First-principles data

We ran r2SCAN on the thorium osmium chloride Th6OsCl15 [Im-3m, no. 229] and found that its mean spins with what they induce (Th) is 0.17 μB and its mean spins with what they induce (Os) is 0.03 μB. We ran r2SCAN+U on CaMnO2Br [C2/m, no. 12] and found that its volume is 17.3 Å³ per atom. When the Sc-Mg-Rh compound ScMgRh2 [P4/mmm, no. 123] is calculated with r2SCAN, the mean Bader basin volume (Sc) is 9.8 Å³, the mean Bader basin volume (Mg) is 5.3 Å³ and the mean Bader basin volume (Rh) is 23.7 Å³. When the Ca-Pt-Zn-Al compound CaPtZnAl2 [I4mm, no. 107] is calculated with r2SCAN, the elastic constant (C11) is 109 GPa, the elastic constant (C12) is 58.6 GPa, the elastic constant (C13) is 70.4 GPa, the elastic constant (C33) is 133 GPa, the elastic constant (C44) is 40.4 GPa and the elastic constant (C66) is 35.3 GPa. When C6H8BrN3O2 [P21/c, no. 14] is calculated with r2SCAN+rVV10, the formation energy is -0.11 eV per atom. We ran r2SCAN on the potassium magnesium phosphide KMgP [P4/nmm, no. 129] and found that its electron density of states mass is 0.24 m_e, its effective density of conduction states at 300 K is 3e+18 per cm³, its distance to the next conduction band is 0.19 eV, its hole mass is 0.96 m_e, its hole density of states mass is 3.3 m_e and its effective density of valence states at 300 K is 1.5e+20 per cm³. We ran r2SCAN on ordered Mg0.7Zn0.3 [P63mc, no. 186] and found that its mean Bader charge (Mg) is 1.08 e and its mean Bader charge (Zn) is -2.53 e. We ran r2SCAN+rVV10 shifted to the HSE06 gap on RbCaICl2 [P4/mmm, no. 123] and found that its refractive index at 589 nm (across c) is 1.73 and its refractive index at 589 nm (along c) is 1.76. We ran r2SCAN+rVV10 on KHg2AuCl8 [P-1] and found that its nearest neighbours (Au–Cl) is 2.30 Å, its nearest neighbours (Hg–Cl) is 2.31 Å and its nearest neighbours (K–Cl) is 3.00 Å. When the Sr-Al compound SrAl7 [Fm-3m, no. 225] is calculated with r2SCAN, the nearest neighbours (Al–Al) is 3.00 Å and the nearest neighbours (Sr–Al) is 3.00 Å. When the Ca-Mg-Zn compound Ca2MgZn16 [R3m, no. 160] is calculated with r2SCAN, the interband ε2 (3 eV) is 13 and the interband ε2 (5 eV) is 3.5. We ran r2SCAN on the Sr-Cu-Ag compound Sr4Cu3Ag [Pmm2, no. 25] and found that its width of hyperbolic range is 0.00 eV and its mean interband ε2 from 800 to 2500 nm is 25. We ran r2SCAN+rVV10 shifted to the HSE06 gap on the rubidium lanthanum uranium telluride Rb4La3UTe8 [R-3m, no. 166] and found that its computed onset above band gap is 0.05 eV, its onset of direct absorption at 10 per μm is 3.41 eV, its direct absorption at 589 nm is 2.1 per μm and its efficiency of an ideal solar cell 0.5 μm thick by direct absorption is 26.3 %. We ran r2SCAN on the Mg-Pd-Zn compound Mg2PdZn5 [I4/mmm, no. 139] and found that its mean Bader basin volume (Mg) is 5.6 Å³, its mean Bader basin volume (Pd) is 22.3 Å³ and its mean Bader basin volume (Zn) is 17.6 Å³. We ran r2SCAN shifted to the HSE06 gap on PbAl2(SeO3)4 [P1, no. 1] and found that its onset of direct absorption at 1 per μm is 5.35 eV, its computed onset above band gap is 0.08 eV, its onset of direct absorption at 10 per μm is 5.61 eV, its direct absorption at 589 nm is 0.00 per μm and its efficiency of an ideal solar cell 0.5 μm thick by direct absorption is 0.0 %. We ran r2SCAN on the hafnium vanadium zinc carbide Hf2V4Zn3C3 [C2/c, no. 15] and found that its mean Bader charge (Hf) is 1.66 e, its mean Bader charge (V) is 1.15 e, its mean Bader charge (Zn) is -0.73 e and its mean Bader charge (C) is -1.92 e. When TiNb14Al [P4/mmm] is calculated with r2SCAN, the volume is 17.9 Å³ per atom. When Pa2CoC2 [I4/mmm] is calculated with r2SCAN, the field gradient Vzz (Co) is -13.0 ×10²¹ V/m², the field gradient's asymmetry (Co) is 0.00, the quadrupole coupling size (Co) is 132 MHz, the highest NQR line (Co) is 28.2 MHz, the field gradient Vzz (C) is 0.14 ×10²¹ V/m² and the field gradient's asymmetry (C) is 0.00. We ran r2SCAN on MoRuRhIr [Pmmm] and found that its plasma frequency is 6.13 eV, its rms Fermi velocity is 6.08 ×10⁵ m/s, its resistivity times mean free path is 8.76 ×10⁻¹⁶ Ω m², its lowest plasma frequency is 5.93 eV, its highest plasma frequency is 6.45 eV and its resistivity times mean free path along best axis is 8.12 ×10⁻¹⁶ Ω m². When C7H6Br2N4Zn [P21/c, no. 14] is calculated with r2SCAN+rVV10, the elastic constant (C11) is 22.1 GPa, the elastic constant (C12) is 11.4 GPa, the elastic constant (C13) is 13.7 GPa, the elastic constant (C22) is 17.5 GPa, the elastic constant (C23) is 6.9 GPa and the elastic constant (C33) is 62.8 GPa. We ran r2SCAN on Y4CS3 [Cmmm, no. 65] and found that its permittivity at 633 nm (ε1) is 0.86 and its permittivity at 633 nm (ε2) is 2.9. We ran r2SCAN on the protactinium rhodium hydride PaRh3H [Pm-3m, no. 221] and found that its permittivity at 633 nm (ε1) is 9.0 and its permittivity at 633 nm (ε2) is 11. When Ag2HgSiTeSe3 [Cm] is calculated with r2SCAN+rVV10, the hole mass (along b) is 0.36 m_e, the hole mass (at 25° from the normal to the bc plane) is 1.7 m_e and the hole mass (at 25° from c) is 2.3 m_e. We ran r2SCAN on Fe14AlSi [P4/mmm] and found that its elastic constant (C11) is 213 GPa, its elastic constant (C12) is 160 GPa, its elastic constant (C13) is 141 GPa, its elastic constant (C33) is 226 GPa, its elastic constant (C44) is 105 GPa and its elastic constant (C66) is 118 GPa. When NiSb2 [Pnnm] is calculated with r2SCAN, the states at the Fermi level per eV per atom of its element (Ni 3d) is 0.42, the states at the Fermi level per eV per atom of its element (Sb 5s) is 0.065 and the states at the Fermi level per eV per atom of its element (Sb 5p) is 0.32. We ran r2SCAN on the Ni-Ag-Zn compound NiAgZn4 [C2/m, no. 12] and found that its absorption of a small sphere in water (400 to 700 nm) is 16 μm²/μm³ and its absorption of a small sphere in water (700 to 1350 nm) is 4.3 μm²/μm³. We ran r2SCAN on the Sc-Mg-Pd-Al compound ScMgPd2Al4 [Amm2, no. 38] and found that its field gradient Vzz (Sc) is 3.88 ×10²¹ V/m², its field gradient's asymmetry (Sc) is 0.94, its quadrupole coupling size (Sc) is 20.6 MHz, its highest NQR line (Sc) is 4.00 MHz, its field gradient Vzz (Mg) is -1.37 ×10²¹ V/m² and its field gradient's asymmetry (Mg) is 0.86. We ran r2SCAN+rVV10 shifted to the HSE06 gap on Tl2TcBr2F4 [C2/m, no. 12] and found that its refractive index at long wavelengths is 2.06, its electronic permittivity is 4.24, its refractive index at 589 nm is 2.15, its birefringence at long wavelengths is 0.280, its birefringence at 589 nm is 0.352 and its Abbe number is 15. We ran r2SCAN on the Ta-Ni-Ir compound TaNiIr [P63/mmc, no. 194] and found that its field gradient Vzz (Ta) is 15.4 ×10²¹ V/m², its field gradient's asymmetry (Ta) is 0.00, its quadrupole coupling size (Ta) is 1182 MHz, its highest NQR line (Ta) is 253 MHz, its field gradient Vzz (Ni) is -0.63 ×10²¹ V/m² and its field gradient's asymmetry (Ni) is 0.00. We ran HSE06 on TlMg(SO4)2 [R-3, no. 148] and found that its sizes of the largest moments within atomic spheres (Tl) is 0.32 μB. We ran HSE06 on the strontium calcium lead chloride SrCaPbCl6 [P42nm, no. 102] and found that its computed least direct gap is 5.56 eV, its computed band gap with spin-orbit coupling is 4.63 eV and its computed least direct gap with spin-orbit coupling is 4.63 eV. When the cesium scandium fluoride Cs2ScF5 [P4/mmm, no. 123] is calculated with r2SCAN shifted to the HSE06 gap, the onset of direct absorption at 1 per μm is 8.59 eV, the computed onset above band gap is 0.30 eV, the onset of direct absorption at 10 per μm is 8.83 eV, the direct absorption at 589 nm is 0.00 per μm and the efficiency of an ideal solar cell 0.5 μm thick by direct absorption is 0.0 %.